crystal, symmetry, case, functional, remark, work function [eV]
CaZn(110) surface, #221, 15.3 Å film, rev-vdW-DF2, -, 3.26
Sr₂ZnAl₃(010) surface, #8, 4.7 Å film, DFT (PBEsol), -, 3.24
Ta₃Mo₂Fe(110) surface, #123, 4.5 Å film, hybrid DFT (HSE06), doubtful, 4.60
Ta₂Mo₃S₅Se₅, #8, "two-dimensional crystal, 1 layer", rev-vdW-DF2, doubtful, 5.59
BaRhIrSn₂(100) surface, #129, 9.2 Å film, DFT-LDA, -, 3.85
Ca₂MgAg₃(101̄0) surface, #164, 13.0 Å film, vdW-DF2, -, 2.90
Ag₃Cu(100) surface, #129, 8.5 Å film, DFT (PBEsol), -, 4.39
Mg₂Ir₃Zn₆(001) surface, #12, 9.5 Å film, r2SCAN+SOC, -, 3.98